When the (Ba_Hf + C_O) complex in monoclinic HfO2 (charge +2, on the O site with 3 Hf at 2.04 to 2.14 Å, atom: Ba with 8 O at 2.36 to 3.18 Å, part of the defect) is calculated with r²SCAN ΔSCF (remark: such values missed their lab check, which had only other elements), the Ba 3d XPS chemical shift vs. Ba on the Hf site (q = -2) is 2.08 eV, the initial-state contribution to the Ba 3d core-level shift relative to substitutional Ba on the Hf site in charge state -2 is 2.15 eV and the Ba 3d XPS shift due to final-state effects (referenced to barium substituting for hafnium in the -2 charge state) is -0.07 eV.